Simulation summary

DFT-r2SCAN predicts that an O atom (bonded to 1 Ga and 2 Zn; 2.74 Å from the defect) at an O vacancy (charge +2; the missing O was bonded to 1 In, 1 Ga and 1 Zn; nearest metals Zn at 2.0 Å, In at 2.3 Å, Ga at 2.9 Å, Zn at 3.2 Å and Ga at 3.3 Å) in low-density a-InGaZnO4 (ρ = 4.75 g/cm³) (remark: not checked against measurements; a learned potential made the glass; without the cell's charged background, about 0.2 eV higher per unit of positive charge; with the core hole its sign may differ) has an initial-state O 1s binding-energy shift (relative to its element's mean in the defect-free film) of 0.88 eV and an initial-state O 1s binding-energy shift (relative to the same atom without the defect) of 0.30 eV.